DFT results

compound  symmetry  case  method  remark  result
Ba3Mg2Cd2Au4  Imm2  -  SevenNet-0 (machine-learned potential)  -  B0 37 GPa
Ruddlesden-Popper barium orthostannate(100) slab  -  t_film = 10.4 Å  MS1  -  CBM depth below vacuum 1.71 eV
Au2Cu2SnSb(100) slab  I4mm  t_film = 4.2 Å  r2SCAN+D3(BJ)-ATM+SOC  doubtful  density of states N(E) averaged over approximately EF ± 0.2 eV 0.244 states/eV per atom
Y2ZrInC  P4/mmm  Cd substituting for In, 1 in 6  DFT-LDA  doubtful: it includes the strain energy of another functional's geometry  substitution energy 0.92 eV
Rb2KTcO4  I-4  -  DFT (PBEsol)  -  lowest zone-center optical phonon frequency (negative if imaginary) 50.69 cm-1
TbAl2Si2(11-20) slab  P-3m1  t_film = 4.2 Å  SevenNet-l3i5 (machine-learned potential)  -  γ_surf 1.06 J m-2
Sn3Te2S2  P-1  Se_Te, 1-in-10 replacement  r2SCAN meta-GGA  -  substitution energy -0.22 eV
Hf2NbTe6  C2/m  -  r2SCAN+D3(BJ)  -  formation energy -0.78 eV/atom
TaWMo3  I4mm  V substituting for W, 1 in 5  r2SCAN+SOC  -  substitution energy -0.27 eV
Ge2O3  -  sheet  HSEsol  -  ionisation energy 6.65 eV
KZnP  -  thin (11-20)-oriented layer, approximately 8 Å thick, with Na on the outermost K sites  DFT (PBEsol)  -  ionisation energy 4.66 eV
Ag3Cl5F  Imm2  -  rev-vdW-DF2  -  density of states N(E) averaged over approximately EF ± 0.4 eV 0.618 states/eV per atom